MACE-MPA-0 (machine-learned potential) run on ScBi2Sb [Cmc21] (remark: doubtful: it relaxed to a cell whose proportions differ from the given one's by over 8%) finished: bulk modulus = 45 GPa
hybrid DFT (HSE06) run on ZrRu2N [P4/nmm] (remark: doubtful: the cell is unstable against strain in DFT) finished: bulk modulus = 278 GPa
DFT (PBEsol) run on Sr2Ca3Pt2 [C2/m] finished: bulk modulus = 32 GPa
MACE-MPA-0 (machine-learned potential) run on Mn3MoO6 [R-3] finished: bulk modulus = 131 GPa
SevenNet-0 (machine-learned potential) run on Co3Ag4Cu5 [P3m1] finished: bulk modulus = 113 GPa
EAM (force field) run on Ag2Ni [P-3m1] finished: bulk modulus = 114 GPa
PET-OMat-S (machine-learned potential) run on ZrTiVN3 [P3m1] finished: bulk modulus = 245 GPa
SevenNet-l3i5 (machine-learned potential) run on Ru6Pt6CuNi3 [Fmm2] finished: bulk modulus = 255 GPa
SevenNet-l3i5 (machine-learned potential) run on PbBiSe2F [P4/nmm] finished: bulk modulus = 45 GPa
PET-OMAD-S (machine-learned potential) run on Al3B2As5 [Imm2] finished: bulk modulus = 86 GPa
DFT (PBEsol) run on Ti4AlN4 [I4/m] finished: bulk modulus = 236 GPa
DFT (PBEsol) run on Sr2CaCoS6 [P21/c] finished: bulk modulus = 53 GPa
MACE-MPA-0+D3(BJ) (machine-learned potential) run on InGaSSe [P63mc] finished: bulk modulus = 29 GPa
MACE-MPA-0 (machine-learned potential) run on Mn3Co4Ga [I4/mmm] finished: bulk modulus = 182 GPa
DFT (PBEsol) run on A15 Zr3Sn [Pm-3n] finished: bulk modulus = 111 GPa
PET-OMat-S+D3(BJ) (machine-learned potential) run on HfSn2PtSe8 [P2/m] finished: bulk modulus = 38 GPa